DFT results

lanthanum rhodium telluride (LaRhTe) [F-43m]
functional: DFT-r2SCAN
largest squared coupling factor of the thickness-shear mode: 0.5 %
maximum effective transverse piezoelectric coefficient e31,f: 0.25 C m⁻²
maximum piezoelectric energy-harvesting FOM (e31,f)²/(ε_0ε_r): 0.3 GPa